First-principles data

formula; case; method; outward normal displacement of Cl at t = 9.37 fs [Å]; outward normal displacement of Cl at t = 19.5 fs [Å]; outward normal displacement of Cl at t = 29.69 fs [Å]; outward normal displacement of Cl at t = 40.27 fs [Å]; outward normal displacement of Cl at t = 49.9 fs [Å]; outward normal displacement of Cl at t = 62.9 fs [Å]
initially bare Cu(110), then modified (added Cl: 16.7 per nm²); recoil ejection of Cl from the surface, kick along the outward normal to the Cl atom, which has 2 Cl-Cu bonds to the surface and lies 2.61 Å below the highest atom, 0.72 nm² cell at 0 K, one trajectory after a recoil of 5.866 eV; r²SCAN molecular dynamics; 0.52; 1.05; 1.57; 2.08; 2.51; 3.04